Relaxed structures from a DFT study of these cases:
- N on Si's site with added H near the interface of SiO2 on Si(001) (model 2)
- N on Si's site near the interface of SiO2 on Si(001) (model 2)

They can include metastable forms and reference structures, such as a clean host or a free molecule. Learned potentials proposed many of the starting structures, and made any amorphous part.

A periodic cell (H6NO84Si166, charge -1), relaxed in r2SCAN:
257
Lattice="12.1738 0 0 0 12.1738 0 0.0833 -0.0539 29.9199" pbc="T T T"
H 12.106 8.163 0.062
Si 9.05 6.924 0.198
Si 7.023 10.73 0.561
Si 4.11 5.233 0.663
O 7.839 7.91 0.663
Si 0.924 0.397 0.844
O 8.591 5.546 0.917
H 3.518 1.216 1.117
Si 10.054 2.99 1.106
O 3.871 6.784 1.06
Si 11.146 7.733 1.094
Si 4.903 1.742 1.227
Si 0.019 4.077 1.226
O 2.034 11.406 1.155
Si 10.898 11.628 1.278
O 2.978 9.08 1.891
Si 7.309 8.815 1.951
Si 6.135 0.036 2.231
Si 8.722 4.572 2.234
Si 1.122 2.319 2.323
Si 4.73 3.743 2.374
Si 3.535 7.629 2.421
Si 9.908 1.133 2.502
Si 12.042 6.048 2.47
Si 10.979 9.631 2.476
Si 2.503 10.543 2.468
Si 6.729 4.248 3.549
Si 5.58 7.975 3.521
Si 9.021 9.162 3.637
Si 4.343 11.472 3.637
Si 7.916 0.638 3.661
Si 2.952 2.987 3.695
Si 1.787 6.653 3.71
Si 10.258 5.434 3.827
Si 0.625 10.199 3.841
Si 11.632 1.792 3.9
Si 6.118 6.1 4.916
Si 3.665 1.142 4.997
Si 7.291 2.454 5.017
Si 4.935 9.686 5.039
Si 8.481 10.965 5.042
Si 2.377 4.818 5.066
Si 9.623 7.319 5.059
Si 10.951 3.636 5.179
Si 1.213 8.404 5.18
Si 0.036 12.081 5.152
Si 4.277 5.452 6.329
Si 1.882 0.538 6.443
Si 5.469 1.8 6.384
Si 7.845 6.672 6.43
Si 11.49 7.851 6.441
Si 3.094 9.063 6.422
Si 6.701 10.321 6.439
Si 10.323 11.514 6.433
Si 9.094 3.014 6.455
Si 0.603 4.245 6.504
Si 4.86 3.635 7.746
Si 9.723 1.174 7.793
Si 1.235 2.376 7.798
Si 8.482 4.849 7.807
Si 12.131 6.061 7.841
Si 3.667 7.242 7.772
Si 7.273 8.486 7.814
Si 10.925 9.684 7.793
Si 2.473 10.887 7.796
Si 6.079 12.145 7.77
Si 7.898 0.565 9.138
Si 0.605 10.283 9.123
Si 11.572 1.757 9.152
Si 3.048 3.014 9.152
Si 6.659 4.23 9.165
Si 10.315 5.43 9.189
Si 1.823 6.678 9.15
Si 5.445 7.874 9.175
Si 9.118 9.069 9.165
Si 4.276 11.525 9.161
Si 3.656 1.169 10.514
Si 7.245 2.367 10.5
Si 10.949 3.584 10.515
Si 2.425 4.85 10.507
Si 6.059 6.064 10.543
Si 1.217 8.497 10.536
Si 4.84 9.702 10.547
Si 8.512 10.912 10.494
Si 12.179 12.082 10.505
Si 9.747 7.27 10.557
Si 9.091 2.943 11.82
Si 1.838 0.51 11.859
Si 5.431 1.801 11.926
Si 0.608 4.216 11.866
Si 4.235 5.434 11.911
Si 7.898 6.701 11.885
Si 11.587 7.882 11.936
Si 3.008 9.117 11.94
Si 6.688 10.346 11.854
Si 10.345 11.464 11.868
Si 1.292 2.364 13.138
Si 8.456 4.787 13.124
Si 9.694 1.109 13.189
Si 7.339 8.585 13.237
Si 4.752 3.596 13.304
Si 12.184 6.034 13.28
Si 3.621 7.265 13.267
Si 10.96 9.696 13.34
Si 6.019 12.108 13.263
Si 2.414 10.916 13.365
Si 11.585 1.799 14.377
Si 6.673 4.222 14.538
Si 10.234 5.416 14.483
Si 5.51 7.937 14.526
Si 7.867 0.511 14.581
Si 2.924 3.009 14.665
Si 1.798 6.749 14.698
Si 9.117 9.14 14.733
Si 4.279 11.445 14.742
Si 0.553 10.387 14.769
Si 11.154 3.645 15.706
Si 6.237 6.153 15.806
Si 3.697 1.212 15.908
Si 7.457 2.436 15.853
Si 9.318 7.074 15.904
Si 12.151 0.192 15.962
N 2.295 5.633 15.977
Si 1.045 8.494 16.102
Si 4.865 9.564 16.11
Si 8.516 11.01 16.145
O 7.771 6.616 16.44
Si 0.984 4.622 16.64
Si 3.767 6.068 16.915
Si 9.476 2.67 17.12
Si 10.134 0.334 17.208
Si 5.568 1.997 17.158
Si 11.414 7.198 17.195
Si 1.817 0.899 17.279
Si 3.148 8.359 17.311
O 12.178 5.775 17.374
Si 6.743 10.045 17.513
O 5.286 3.451 17.848
Si 1.547 3.052 18.293
H 2.068 11.982 18.254
O 5.914 0.982 18.387
Si 4.184 4.409 18.546
O 9.182 3.435 18.576
O 11.141 7.616 18.746
O 10.31 10.1 18.85
O 3.058 8.646 18.936
O 2.947 3.476 19.044
Si 6.02 11.672 19.006
Si 10.632 11.631 19.292
O 6.281 7.167 19.437
Si 7.166 8.552 19.4
O 0.391 3.138 19.461
Si 10.275 8.67 19.583
O 8.738 8.186 19.694
O 4.581 11.288 19.653
O 12.169 11.755 19.836
O 4.87 5.008 19.884
Si 8.971 3.206 20.163
O 7.095 11.699 20.229
O 8.038 1.918 20.408
Si 2.972 8.358 20.523
Si 5.391 6.372 20.551
H 6.678 9.296 20.583
O 9.7 12.028 20.57
O 2.435 0.043 20.812
O 10.385 2.9 20.873
O 8.269 4.457 20.928
O 1.467 7.917 20.929
Si 8.224 0.41 20.954
Si 11.992 2.926 20.951
O 4.099 7.271 20.972
O 11.058 8.882 20.979
Si 3.718 11.247 21.008
Si 0.85 0.064 21.13
O 3.248 9.736 21.311
O 0.39 1.545 21.556
Si 0.06 8.053 21.722
O 6.296 5.929 21.835
O 11.628 6.571 21.871
O 0.207 4.071 22.011
Si 7.346 4.751 22.236
O 4.627 11.692 22.263
H 8.071 0.337 22.411
O 0.641 11.251 22.371
O 6.61 3.372 22.7
Si 12.002 5.372 22.867
O 0.244 8.8 23.154
O 8.232 5.208 23.527
Si 0.077 10.357 23.567
O 4.958 1.588 23.746
O 1.12 5.825 23.709
Si 4.623 0.017 23.79
O 10.705 10.787 23.8
O 10.809 5.211 23.93
Si 6.117 2.647 24.064
O 3.165 11.936 24.442
Si 9.41 4.776 24.562
O 9.519 3.168 24.732
O 5.725 11.437 24.687
O 7.31 1.853 24.838
O 8.208 10.627 24.787
O 5.574 6.376 24.938
O 0.949 10.61 24.917
O 5.497 3.776 25.027
O 3.213 5.218 24.988
O 6.296 8.898 24.954
Si 9.722 11.103 25.04
Si 1.628 5.408 25.169
O 9.643 0.54 25.262
Si 6.73 10.396 25.374
Si 8.809 1.916 25.456
Si 4.723 5.104 25.47
Si 2.396 11.025 25.523
O 0.951 3.979 25.586
Si 6.026 7.61 25.874
O 3.286 9.724 25.899
O 9.192 5.479 26.017
O 1.272 6.613 26.2
O 10.311 10.184 26.231
O 2.916 2.507 26.504
Si 1.373 2.921 26.748
O 7.363 7.246 26.705
O 0.457 1.559 26.826
O 4.838 7.91 26.93
O 2.189 11.796 26.93
O 8.75 2.234 27.038
O 6.686 10.514 27.008
O 4.718 5.143 27.089
H 3.608 2.596 27.168
Si 8.268 6.019 27.239
Si 3.717 9.002 27.294
O 12.015 8.498 27.497
Si 1.086 7.423 27.593
Si 11.133 9.876 27.576
Si 0.908 0.242 27.693
O 7.292 4.804 27.715
O 2.418 8.291 27.939
O 12.025 11.205 27.852
O 5.431 2.9 28.069
O 1.147 3.699 28.13
Si 5.761 4.496 28.126
O 5.515 0.282 28.271
O 4.414 10.051 28.327
Si 5.837 10.853 28.378
O 9.27 0.143 28.503
Si 8.868 1.713 28.548
O 9.131 6.569 28.503
O 0.914 6.271 28.738
O 10.01 9.786 28.765
Si 5.859 1.667 29.049
O 1.254 0.752 29.194
O 7.451 1.821 29.314
Si 1.306 4.777 29.303
O 9.879 2.631 29.41
O 5.483 5.113 29.586
Si 9.387 11.085 29.595
O 2.878 4.712 29.754

A periodic cell (H6NO84Si166, charge +1), relaxed in HSE06:
257
Lattice="12.1738 0 0 0 12.1738 0 0.0833 -0.0539 29.9199" pbc="T T T"
H 12.091 8.164 0.088
Si 9.031 6.927 0.23
Si 7.029 10.736 0.566
Si 4.103 5.253 0.685
O 7.828 7.914 0.705
Si 0.924 0.403 0.858
O 8.587 5.56 0.97
Si 10.043 3.005 1.128
O 3.904 6.799 1.106
Si 11.129 7.741 1.118
H 3.516 1.217 1.203
Si 0.003 4.091 1.247
O 2.039 11.428 1.191
Si 4.905 1.742 1.26
Si 10.905 11.634 1.306
O 2.978 9.096 1.927
Si 7.308 8.836 1.973
Si 6.15 0.039 2.244
Si 1.12 2.335 2.326
Si 8.727 4.586 2.277
Si 4.739 3.754 2.385
Si 3.541 7.65 2.448
Si 9.917 1.145 2.52
Si 12.035 6.063 2.491
Si 10.982 9.641 2.5
Si 2.507 10.56 2.49
Si 5.583 8.005 3.545
Si 6.728 4.262 3.571
Si 4.355 11.489 3.646
Si 7.925 0.654 3.671
Si 2.954 3.004 3.695
Si 1.784 6.674 3.724
Si 9.022 9.183 3.656
Si 11.642 1.812 3.908
Si 10.266 5.46 3.859
Si 0.625 10.218 3.859
Si 6.123 6.123 4.921
Si 3.673 1.161 4.994
Si 7.297 2.467 5.026
Si 2.385 4.835 5.067
Si 9.633 7.352 5.082
Si 4.94 9.713 5.056
Si 8.488 10.989 5.053
Si 10.964 3.654 5.188
Si 1.219 8.427 5.194
Si 0.038 12.103 5.162
Si 4.283 5.477 6.325
Si 1.893 0.559 6.439
Si 5.473 1.815 6.383
Si 7.846 6.698 6.432
Si 3.099 9.093 6.431
Si 6.707 10.355 6.445
Si 10.325 11.537 6.443
Si 9.103 3.03 6.453
Si 0.614 4.272 6.506
Si 11.5 7.895 6.464
Si 4.873 3.657 7.732
Si 6.077 -0.003 7.78
Si 9.716 1.193 7.796
Si 1.246 2.396 7.784
Si 8.49 4.869 7.787
Si 12.141 6.092 7.837
Si 3.679 7.269 7.764
Si 7.288 8.524 7.803
Si 10.946 9.734 7.825
Si 2.481 10.918 7.804
Si 11.581 1.77 9.126
Si 3.061 3.038 9.129
Si 6.675 4.246 9.144
Si 1.833 6.719 9.137
Si 7.89 0.591 9.15
Si 10.314 5.462 9.164
Si 5.462 7.918 9.151
Si 9.122 9.106 9.164
Si 0.633 10.346 9.162
Si 4.279 11.546 9.175
Si 10.931 3.592 10.45
Si 3.658 1.208 10.51
Si 7.241 2.399 10.512
Si 2.439 4.878 10.464
Si 6.109 6.107 10.482
Si 9.756 7.3 10.534
Si 1.237 8.531 10.539
Si 8.514 10.943 10.5
Si 12.201 -0.015 10.553
Si 4.856 9.719 10.552
Si 9.114 2.944 11.798
Si 0.584 4.246 11.768
Si 4.278 5.501 11.81
Si 1.877 0.609 11.923
Si 5.419 1.811 11.935
Si 7.916 6.732 11.864
Si 11.592 7.915 11.908
Si 6.69 10.374 11.864
Si 10.356 11.484 11.867
Si 3.025 9.146 11.952
Si 8.508 4.806 13.064
Si 9.7 1.116 13.184
Si 1.25 2.515 13.181
Si 4.842 3.729 13.231
Si 12.164 6.016 13.18
Si 3.677 7.26 13.238
Si 7.364 8.608 13.229
Si 10.966 9.705 13.324
Si 6.013 12.133 13.286
Si 2.425 10.963 13.363
Si 11.594 1.758 14.402
Si 10.269 5.401 14.445
Si 6.76 4.236 14.491
Si 1.853 6.509 14.544
Si 5.527 8 14.52
Si 7.878 0.505 14.58
Si 2.971 3.358 14.622
Si 9.14 9.142 14.731
Si 0.593 10.321 14.73
Si 4.228 11.576 14.769
N 2.423 4.996 15.608
Si 11.082 3.597 15.704
Si 6.321 6.171 15.712
Si 7.462 2.435 15.828
Si 9.375 7.055 15.869
Si 12.155 0.117 15.971
Si 3.64 1.45 15.97
Si 1.103 8.319 15.958
Si 4.824 9.582 16.135
Si 8.494 10.989 16.143
O 7.822 6.595 16.393
Si 0.911 4.471 16.659
Si 3.885 5.861 16.734
Si 9.443 2.627 17.141
Si 11.495 7.175 17.11
Si 10.12 0.293 17.199
Si 5.612 2.043 17.183
Si 3.129 8.153 17.217
Si 1.783 0.882 17.311
O 0.258 5.827 17.282
Si 6.734 10.012 17.529
O 5.441 3.452 17.984
H 2.215 11.939 18.184
O 5.948 0.916 18.288
Si 1.552 2.989 18.374
Si 4.238 4.376 18.543
O 9.163 3.399 18.576
O 11.265 7.599 18.652
O 3.021 8.305 18.845
O 10.383 10.059 18.799
O 3.011 3.408 18.969
Si 6.01 11.651 19.006
Si 10.633 11.59 19.281
Si 7.253 8.508 19.384
O 0.452 3.201 19.547
O 6.299 7.181 19.465
O 8.827 8.082 19.514
Si 10.352 8.611 19.501
O 4.545 11.331 19.607
O 12.159 11.798 19.809
O 4.769 5.109 19.859
Si 8.966 3.179 20.175
O 7.046 11.701 20.245
O 8.057 1.877 20.406
Si 2.938 8.267 20.471
O 9.659 11.944 20.526
Si 5.394 6.403 20.581
H 6.915 9.289 20.591
O 2.409 0.072 20.784
O 10.396 2.881 20.84
O 8.268 4.425 20.932
O 1.463 7.806 20.934
O 11.086 8.807 20.914
Si 8.216 0.369 20.959
Si 11.988 2.931 21.014
O 4.14 7.328 21.031
Si 3.665 11.238 20.953
Si 0.831 0.066 21.131
O 3.127 9.734 21.081
O 0.375 1.538 21.575
Si 12.232 7.998 21.725
O 6.298 5.889 21.822
O 11.595 6.537 21.905
O 0.162 4.049 22.096
O 4.551 11.567 22.248
Si 7.351 4.722 22.25
O 0.612 11.229 22.338
H 8.093 0.289 22.414
O 6.616 3.346 22.696
Si 11.97 5.367 22.936
O 0.23 8.795 23.121
O 8.232 5.192 23.528
O 4.995 1.511 23.647
Si 0.067 10.347 23.559
O 1.096 5.834 23.745
O 10.703 10.778 23.81
Si 4.62 12.127 23.76
Si 6.093 2.608 24.044
O 10.785 5.219 23.997
O 3.179 11.927 24.455
Si 9.381 4.77 24.603
O 5.735 11.374 24.632
O 9.488 3.163 24.759
O 8.211 10.588 24.795
O 7.281 1.853 24.856
O 5.593 6.326 24.948
O 0.962 10.601 24.883
O 5.403 3.722 24.969
O 3.194 5.252 25.007
O 6.306 8.853 24.973
Si 9.713 11.092 25.05
Si 1.613 5.426 25.205
O 9.608 0.53 25.251
Si 6.729 10.358 25.37
Si 8.782 1.905 25.474
Si 4.705 5.074 25.463
Si 2.389 11.025 25.527
O 0.942 3.999 25.627
Si 6.007 7.571 25.889
O 3.267 9.728 25.923
O 9.143 5.474 26.046
O 1.247 6.63 26.225
O 10.314 10.196 26.248
O 2.896 2.506 26.513
Si 1.363 2.933 26.779
O 7.319 7.222 26.763
O 0.438 1.581 26.867
O 4.791 7.875 26.904
O 2.156 11.809 26.916
O 6.663 10.522 26.998
O 8.732 2.209 27.056
O 4.722 5.096 27.078
H 3.589 2.57 27.174
Si 8.236 6.003 27.283
Si 3.702 8.985 27.301
O 12.005 8.514 27.527
Si 1.068 7.436 27.617
Si 11.127 9.89 27.596
Si 0.895 0.252 27.707
O 7.28 4.776 27.758
O 12.014 11.218 27.873
O 2.403 8.292 27.96
O 5.406 2.879 28.104
Si 5.744 4.471 28.141
O 1.169 3.709 28.166
O 5.482 0.259 28.305
O 4.427 10.008 28.339
Si 5.828 10.838 28.378
O 9.102 6.558 28.543
O 9.287 0.16 28.55
Si 8.85 1.716 28.574
O 0.888 6.284 28.759
O 10.008 9.801 28.787
Si 5.838 1.643 29.07
O 1.255 0.744 29.211
O 7.428 1.79 29.329
Si 1.289 4.799 29.326
O 9.832 2.658 29.443
O 5.448 5.112 29.586
Si 9.393 11.094 29.622
O 2.841 4.753 29.826

A periodic cell (H6NO84Si166, charge +1), relaxed in HSE06:
257
Lattice="12.1738 0 0 0 12.1738 0 0.0833 -0.0539 29.9199" pbc="T T T"
H 12.088 8.162 0.081
Si 9.033 6.945 0.232
Si 7.018 10.751 0.563
Si 4.105 5.263 0.689
O 7.824 7.929 0.7
Si 0.923 0.41 0.845
O 8.583 5.573 0.958
Si 10.045 3.015 1.113
O 3.892 6.809 1.103
Si 11.13 7.751 1.119
H 3.512 1.229 1.182
Si 0.007 4.105 1.24
O 2.033 11.433 1.187
Si 4.9 1.757 1.254
Si 10.9 11.644 1.29
O 2.97 9.103 1.925
Si 7.3 8.848 1.969
Si 6.141 0.053 2.241
Si 1.118 2.341 2.317
Si 8.723 4.592 2.261
Si 4.73 3.763 2.389
Si 3.534 7.658 2.448
Si 9.913 1.154 2.507
Si 12.032 6.07 2.493
Si 10.978 9.654 2.493
Si 2.5 10.567 2.489
Si 5.577 8.012 3.541
Si 6.726 4.266 3.564
Si 9.018 9.191 3.649
Si 4.347 11.497 3.644
Si 7.923 0.66 3.663
Si 2.947 3.007 3.696
Si 1.78 6.68 3.725
Si 11.637 1.815 3.899
Si 10.258 5.458 3.851
Si 0.618 10.225 3.858
Si 6.117 6.126 4.914
Si 3.665 1.165 4.997
Si 7.29 2.469 5.021
Si 8.482 10.994 5.048
Si 2.377 4.838 5.066
Si 9.625 7.352 5.071
Si 4.932 9.719 5.051
Si 10.957 3.654 5.183
Si 1.211 8.432 5.193
Si 0.03 12.108 5.161
Si 4.279 5.475 6.32
Si 1.883 0.563 6.442
Si 5.471 1.813 6.384
Si 9.096 3.028 6.448
Si 7.839 6.7 6.423
Si 3.094 9.097 6.428
Si 6.699 10.359 6.439
Si 10.318 11.538 6.443
Si 0.605 4.273 6.504
Si 11.49 7.888 6.456
Si 4.868 3.655 7.729
Si 6.073 -0.008 7.787
Si 9.703 1.192 7.797
Si 1.234 2.401 7.788
Si 8.483 4.871 7.777
Si 12.133 6.09 7.838
Si 3.67 7.266 7.756
Si 7.274 8.524 7.792
Si 10.935 9.722 7.815
Si 2.479 10.922 7.804
Si 11.562 1.779 9.126
Si 3.059 3.031 9.127
Si 6.672 4.245 9.137
Si 1.833 6.707 9.136
Si 5.451 7.912 9.143
Si 0.627 10.325 9.144
Si 7.884 0.587 9.163
Si 10.3 5.461 9.162
Si 9.105 9.102 9.153
Si 4.275 11.544 9.187
Si 3.658 1.211 10.523
Si 7.23 2.404 10.517
Si 10.907 3.599 10.463
Si 2.438 4.864 10.468
Si 6.095 6.101 10.473
Si 9.733 7.301 10.526
Si 1.241 8.52 10.535
Si 8.512 10.927 10.507
Si 12.188 12.141 10.511
Si 4.84 9.7 10.556
Si 9.085 2.955 11.825
Si 0.579 4.23 11.761
Si 4.283 5.485 11.816
Si 1.851 0.56 11.881
Si 7.891 6.726 11.86
Si 11.577 7.913 11.876
Si 6.676 10.363 11.86
Si 10.37 11.483 11.857
Si 5.414 1.852 11.958
Si 3.028 9.098 11.978
Si 1.222 2.441 13.124
Si 8.447 4.817 13.102
Si 12.169 6.032 13.139
Si 9.698 1.105 13.18
Si 7.35 8.598 13.23
Si 4.811 3.751 13.3
Si 3.672 7.203 13.278
Si 11.032 9.716 13.309
Si 2.431 10.943 13.347
Si 6.014 12.146 13.254
Si 11.584 1.734 14.407
Si 10.282 5.375 14.39
Si 7.869 0.498 14.561
Si 2.848 3.341 14.579
Si 6.722 4.292 14.614
Si 1.843 6.364 14.562
Si 5.529 7.963 14.561
Si 9.188 9.162 14.657
Si 4.225 11.635 14.723
Si 0.667 10.265 14.777
N 2.072 4.768 15.398
Si 10.96 3.553 15.706
Si 7.411 2.396 15.846
Si 9.589 7.124 15.775
Si 3.599 1.469 15.934
Si 6.573 6.306 15.888
Si 12.189 0.098 15.985
Si 1.296 8.23 16.015
Si 4.845 9.688 16.068
Si 8.544 10.976 16.098
O 8.091 6.722 16.447
Si 0.778 4.402 16.57
Si 9.373 2.562 17.147
Si 11.607 7.189 17.105
Si 10.141 0.249 17.198
Si 5.557 1.988 17.183
Si 1.811 0.893 17.341
O 0.247 5.779 17.283
Si 3.343 8.325 17.354
Si 6.747 10.032 17.438
Si 4.968 6.497 17.648
O 5.43 3.391 18.02
H 2.252 11.946 18.204
O 5.856 0.853 18.304
Si 1.532 3.056 18.309
O 9.092 3.322 18.593
O 11.167 7.555 18.626
Si 4.391 4.428 18.662
O 2.953 3.738 18.764
O 3.011 8.611 18.944
O 10.187 9.986 18.864
Si 6.015 11.589 19.006
O 5.995 7.009 19.174
Si 7.122 8.406 19.196
Si 10.594 11.508 19.28
O 8.665 7.949 19.467
Si 10.208 8.505 19.491
O 0.523 3.229 19.575
O 4.593 11.187 19.661
O 12.147 11.623 19.77
Si 8.96 3.136 20.197
O 4.854 4.825 20.174
O 7.11 11.63 20.196
O 8.043 1.854 20.52
Si 2.912 8.334 20.537
H 6.618 8.975 20.464
Si 5.319 6.29 20.641
O 9.697 11.966 20.551
O 2.407 12.113 20.742
O 10.419 2.866 20.805
O 8.285 4.414 20.936
O 1.403 7.921 20.915
O 10.913 8.654 20.926
Si 8.226 0.318 20.982
Si 12.012 2.878 20.997
O 4.048 7.218 20.959
Si 3.71 11.193 21.011
Si 0.822 12.129 21.069
O 3.266 9.676 21.335
O 0.368 1.439 21.472
Si 12.152 7.953 21.705
O 6.443 6.062 21.764
O 11.676 6.427 21.84
O 0.168 3.926 22.162
Si 7.395 4.79 22.247
O 4.596 11.696 22.245
O 0.601 11.142 22.297
H 8.063 0.163 22.426
O 6.55 3.489 22.713
Si 12.019 5.3 22.93
O 0.108 8.742 23.111
O 8.287 5.237 23.519
Si 12.212 10.306 23.54
O 4.982 1.594 23.692
O 1.15 5.79 23.718
Si 4.623 0.029 23.778
O 10.696 10.803 23.802
O 10.833 5.25 24.003
Si 6.096 2.686 24.058
O 3.169 11.949 24.43
Si 9.426 4.807 24.609
O 5.733 11.439 24.647
O 7.319 1.911 24.792
O 9.527 3.201 24.767
O 0.976 10.553 24.835
O 8.204 10.636 24.797
O 5.596 6.372 24.95
O 5.446 3.769 25.044
O 3.216 5.266 25.033
O 6.302 8.902 24.963
Si 9.713 11.123 25.046
O 9.622 0.563 25.239
Si 1.63 5.425 25.204
Si 6.723 10.406 25.374
Si 8.8 1.941 25.459
Si 4.724 5.121 25.501
Si 2.386 11.021 25.491
O 0.963 3.999 25.627
Si 6.023 7.62 25.887
O 3.289 9.743 25.891
O 9.168 5.512 26.045
O 1.235 6.642 26.198
O 10.314 10.214 26.234
O 2.903 2.49 26.542
O 7.345 7.263 26.739
Si 1.372 2.934 26.786
O 0.441 1.586 26.86
O 4.816 7.918 26.913
O 2.132 11.796 26.879
O 8.715 2.225 27.042
O 6.657 10.551 27
O 4.733 5.16 27.113
H 3.606 2.622 27.183
Si 8.252 6.043 27.278
Si 3.706 9.016 27.285
O 11.999 8.523 27.512
Si 1.067 7.448 27.595
Si 11.119 9.899 27.588
Si 0.894 0.252 27.695
O 7.29 4.82 27.752
O 2.402 8.312 27.922
O 12.005 11.226 27.868
O 5.417 2.919 28.103
O 1.166 3.717 28.166
Si 5.761 4.51 28.159
O 5.48 0.294 28.296
O 4.408 10.051 28.325
Si 5.816 10.871 28.379
O 9.273 0.171 28.533
O 9.113 6.592 28.54
Si 8.847 1.73 28.561
O 0.905 6.296 28.738
O 9.994 9.811 28.772
Si 5.839 1.675 29.068
O 1.269 0.738 29.195
O 7.43 1.815 29.325
Si 1.299 4.814 29.321
O 9.84 2.665 29.425
O 5.471 5.129 29.612
Si 9.383 11.106 29.609
O 2.857 4.763 29.805
